compound & case & functional & remark & result \\
\hline
short-circuited Ru(0001)/wurtzite AlN(0001)/Ru(0001) capacitor & 6 cation planes thick, hcp Ru strained to fit the film, abrupt single-domain model, at the interface that the polarization points toward & r2SCAN+rVV10 & not checked against measurements & areal density of contacts from the film's Al to the electrode's Ru 24.0 per nm²; shortest length of contacts from the film's Al to the electrode's Ru 2.63 Å; mean length of contacts from the film's Al to the electrode's Ru 2.86 Å \\
short-circuited Ru(0001)/wurtzite Al$_{0.67}$Sc$_{0.33}$N(0001)/Ru(0001) capacitor & 6 cation planes thick, ordered alloy with zigzag chains of the rarer cation, hcp Ru strained to fit the film, abrupt single-domain model, at the interface that the polarization points toward & r2SCAN+rVV10 & not checked against measurements & areal density of contacts from the film's Al to the electrode's Ru 15.7 per nm²; shortest length of contacts from the film's Al to the electrode's Ru 2.60 Å; mean length of contacts from the film's Al to the electrode's Ru 2.87 Å; areal density of contacts from the film's Sc to the electrode's Ru 14.5 per nm²; shortest length of contacts from the film's Sc to the electrode's Ru 2.77 Å; mean length of contacts from the film's Sc to the electrode's Ru 3.24 Å \\